Computed values

gaseous CoCp(CO)2, name: dicarbonyl(cyclopentadienyl)cobalt by G0W0@ωB97X-D3(BJ)//ωB97X-D3(BJ) (remark: not checked against measurements) -> binding energy of occupied level 13 (counted from the highest, with levels of like energy grouped) 16.0 eV, binding energy of occupied level 14 (counted from the highest, with levels of like energy grouped) 18.0 eV, binding energy of occupied level 15 (counted from the highest, with levels of like energy grouped) 18.4 eV, binding energy of occupied level 16 (counted from the highest, with levels of like energy grouped) 18.5 eV, binding energy of occupied level 17 (counted from the highest, with levels of like energy grouped) 18.9 eV, binding energy of occupied level 18 (counted from the highest, with levels of like energy grouped) 22.9 eV
Ni2Al3 in P-3m1, Ta migration by the vacancy mechanism, on Ni's site, paired with a vacancy of Ni by PBEsol on r²SCAN geometries (remark: not checked against measurements; may not be converged with the cell's size) -> solute-vacancy binding energy (positive if they attract) 1.43 eV
4H-silicon carbide, P_C–C_i, on the hexagonal site of C, net spin 1 μB at charge 0 and 0 μB at charge -1 by DFT-HSE06 -> mass-weighted displacement ΔQ between the charge states (0/-1) 0.95 amu^½ Å, largest displacement of an atom between the charge states (0/-1) 0.10 Å
amorphous In-Ga-Zn-O (In:Ga:Zn = 1:4:1), In atom (bonded to 6 O; 2.38 Å from the defect) at an O vacancy (charge +2; the missing O was bonded to 3 In and 1 Ga; nearest metals In at 2.4 Å, In at 2.5 Å, In at 2.5 Å, Ga at 2.5 Å and Ga at 3.2 Å) by HSE06 on r²SCAN geometries (remark: such values missed their lab check, which had only other elements; a learned potential made the glass; includes a lasting rearrangement of the glass) -> quadrupole coupling C_Q of ¹¹⁵In -219 MHz
HfCl3(C2H4)⁻ formation by electron attachment to gas-phase HfCl4(C2H4) with loss of a neutral chlorine atom by CCSD(T)//ωB97X-D3(BJ) (remark: not checked against measurements) -> thermochemical threshold energy at 0 K 1.71 eV
a-In-Ga-O (cation ratio In:Ga = 1:5), O atom (bonded to 1 In and 2 Ga at 1.85 to 2.12 Å), defect-free, quenched sample 6 by DFT-r2SCAN (remark: such values missed their lab check; a learned potential made the glass) -> quadrupole coupling C_Q of ¹⁷O 5.57 MHz, field-gradient asymmetry η 0.20
shorted capacitor of wurtzite Al0.67Sc0.33N (0001) on Mo(110) and under Ti-ended TiN(111), 8 cation planes thick, ordered alloy with zigzag chains of the rarer cation, bcc Mo and rock-salt TiN strained to fit the film, abrupt single-domain model, polarized away from the top interface, planes counted from the interface that the polarization points away from by r²SCAN+rVV10 (remark: not checked against measurements; the top electrode is strained by up to 5.6%) -> mean cation Bader charge in cation plane 1 2.14 e, mean cation Bader charge in cation plane 2 2.23 e, mean cation Bader charge in cation plane 3 2.23 e, mean cation Bader charge in cation plane 4 2.23 e, mean cation Bader charge in cation plane 5 2.22 e, mean cation Bader charge in cation plane 6 2.23 e
intermediate of the gas-phase ligand exchange Mo(CH2CHCH2)Cp(CO)2 + BCl3 → MoCpCl(CO)2 + BCl2CH2CHCH2, singlet, with both the old and the new bonds by PW6B95-D3(BJ)//ωB97X-D3(BJ) (remark: not checked against measurements) -> enthalpy at 298 K relative to the separated reactants -29.5 kJ/mol